compound & system & method & remark & result \\
\hline
AlCl3 on β-Si3N4(0001) with 6.0 H atoms bonded to surface Si and 6.0 NH groups per nm² & 0.67 intact molecules per nm² & RPBE-D3//r²SCAN+rVV10 & not checked against measurements; counts from the monomer, though the vapour can be largely dimers & E_ads (negative for stable adsorption) -1.51 eV \\
gaseous WF6(SMe2) & name: (dimethyl sulfide)hexafluorotungsten & B2GP-PLYP-D3(BJ)//ωB97X-D3(BJ) & not checked against measurements & vertical IP 10.49 eV; AIE (cation is a loosely bound fragment complex) 8.45 eV; VEA 1.68 eV; adiabatic electron affinity (AEA) with the anion as a loose complex of fragments 3.12 eV \\
gaseous IrMeCl2 & name: dichloro(methyl)iridium & CCSD(T)//ωB97X-D3(BJ) & not checked against measurements & vertical IP 9.43 eV; VEA 2.60 eV; adiabatic electron affinity (EA_a) 2.80 eV; first VDE of the corresponding monoanion 2.95 eV \\
amorphous InGaZnO_x (In/Ga/Zn molar ratio 1/3/6) & Zn atom (bonded to 4 O at 1.93 to 1.99 Å), no defects, quench #2 & r²SCAN with semicore states & such values missed their lab check; a learned potential made the glass & electric quadrupole interaction constant C_Q(⁶⁷Zn) 17.7 MHz \\
the Σ25 (430)[001] symmetric tilt grain boundary in rock-salt ZrN & - & r2SCAN & not checked against measurements; may depend on the cell's size & excess energy of the grain boundary per unit area 1.798 J m-2; V_exc per unit area 0.36 angstrom \\
clean Ru(0001) & reaction SiMe3(NHSiMe3) → Si2C5H16N* + CH3* (SiMe3(NHSiMe3) = hexamethyldisilazane), slab cell with a surface area of 1.01 nm² & r²SCAN+rVV10 & not checked against measurements & reaction energy from the separated reactants to the adsorbed products, with the surface annealed -2.57 eV \\
elementary step C2H6* → 2CH3* on the Mo(321) surface & - & optB88-vdW//rev-vdW-DF2 & the same calculation in rev-vdW-DF2 missed its lab check & Ea from the adsorbed reactant 1.64 eV; ETS − E(gas-phase reactant) 1.24 eV \\
amorphous InGaZnO4 cooled from the melt at 3 K/ps & In atom (bonded to 6 O; 3.77 Å from the defect) at an O vacancy holding one H (charge -1; as H on metal; the missing O was bonded to 1 Ga and 2 Zn; nearest metals Ga at 1.8 Å, Zn at 2.0 Å, Zn at 2.7 Å, Ga at 3.0 Å and Ga at 3.3 Å) & r2SCAN & not checked against measurements; a learned potential made the glass; metals trap two of the electrons, and in HSE06 such forms are almost never as stable as charge +1; includes a lasting rearrangement of the glass; without the cell's charged background, about 0.2 eV higher per unit of positive charge; with the core hole its sign may differ & initial-state In 1s core-level binding energy shift relative to the In average in the defect-free film -0.31 eV; change in the atom's initial-state In 1s binding energy on introducing the defect -0.05 eV \\